- Ge segregated at the Σ9 (114)[1-10] symmetric tilt grain boundary in bcc Mo, areal solute density 1/0.84 nm⁻²: RPBE (remark: only its sign in r2SCAN was checked against measurements) Rice-Wang change in work of separation per solute atom, solute at its most stable site on either fracture surface (negative if embrittling) -1.19 eV
- adsorbed B2H6 on clean Pnma NiSi(010), with b the shortest cell edge, molecular adsorption, coverage 0.89 nm⁻²: r2SCAN+rVV10 (remark: the thin slab distorts; the surface is metastable, as it has a lower form; at best metastable, as a reacted form is lower in r2SCAN+rVV10; a bond of the surface opens) net atoms-in-molecules (Bader) charge on the adsorbate -0.10 e, ΔΦ_ads -0.19 eV